PBEsol+D3(BJ) predicts that 2H-tin(IV) sulfide has a conduction-band effective mass of 0.41 m₀. MS1 predicts that a neutral S vacancy (next to 1 Sb) in HSbS2 in P-1 (32-atom cell) has a computed maximum bandgap in the neighbourhood of the Fermi energy of 1.399 eV and a computed HOMO-LUMO energy gap ΔE_HL of 1.399 eV. DFT-HSE06 predicts that monoclinic Ca2VMnO7 in Cm, No. 8 has a computed maximum bandgap in the neighbourhood of the Fermi energy of 3.160 eV, a computed HOMO-LUMO energy gap ΔE_HL of 3.160 eV and a maximum atom-resolved spin moment of 1.593 μ_B. DFT-r2SCAN gives Sc3Co2Si4 in C2/m an a-axis length of 9.898 Å, a unit-cell edge length b of 3.905 Å, a c of 7.459 Å, a density of 4.408 g/cc, a mean nearest-neighbor separation of 2.405 Å and a conventional-cell β of 107.4 °.